[HSE06] Al₂Ga₂NAs₃ (P3m1) (remark: doubtful: it includes the strain energy of another functional's geometry): ΔEf = -0.39 eV atom⁻¹